| Compound | Space group | Case | Theory | Remark | Result |
|---|---|---|---|---|---|
| Na₂CdSiSe₄ | I4̄, #82 | (100) surface, 16.7 Å film | HSE06 | - | computed smallest direct gap 2.979 eV |
| Ba2Pt6AlP | R-3m | - | r2SCAN | - | density of states within about 0.4 eV of the Fermi level 0.344 states/eV per atom |
| IrCoGe2 | P4/mmm | (110) surface, 8.2 Å film | LDA | doubtful: it includes the strain energy of another functional's geometry | surface energy 1.08 J/m² |
| tetragonal PbTiO₃ | - | P_Pb, 1 in 8 | r2SCAN | - | substitution energy 1.58 eV |
| Y6ScGaN8 | R-3m | C substituting for N (site 2 of 4), 1 in 24 | PET-OMat-S (machine-learned potential) | - | substitution energy 3.84 eV |
| kesterite Cu₂ZnGeS₄ | - | As_Ge, 1 in 4 | PBEsol | - | substitution energy 1.49 eV |
| AsSeCl | C2/m | neutral As-on-Se antisite, 36-atom cell, from the pure elements | rVV10 | - | defect formation energy 1.05 eV |
| Sb₂Te₃ | - | isolated sheet | HISS | - | electron affinity 4.25 eV |
| CsClF₂ | C2/m, #12 | Br_Cl, 1 in 8 | r2SCAN | - | lattice constant a 8.536 Å; lattice constant b 4.928 Å; lattice constant c 5.622 Å; mean distance from the doped site to its 2 nearest neighbours 1.971 Å; change in volume per atom 0.639 % |
| MgHg₂Zn₂Se₅ | I4̄m2, #119 | (100) surface, 4.2 Å film | HISS | - | electron affinity 3.56 eV |
| BaSiSe3 | C2/m | Al substituting for Si, 1 in 8 | PET-MAD-S 1.6 (machine-learned potential) | - | substitution energy -0.70 eV |
| UMoC2 | Pnma | (001) surface, 11.0 Å film | r2SCAN | - | work function 4.80 eV |
| ordered Pt₃Al₀.₇₅Ga₀.₂₅ | P4̄2m, #111 | - | r2SCAN | - | volume 14.8 Å³ per atom |
| Mg₂Ir₅GaB₂ | P4/mbm, #127 | Al_Ga, 1 in 4 | HSE06 | doubtful: it includes the strain energy of another functional's geometry | substitution energy -0.77 eV |
| Ta₂NiAl₃ | R3̄m, #166 | Cu_Ni, 1 in 4 | WC | - | density of states within about 0.4 eV of the Fermi level 0.501 states/eV per atom |
| CuGa₂AsSe₂ | Cmc2₁, #36 | (010) surface, 3.4 Å film | HSE06 | - | computed smallest direct gap 2.457 eV |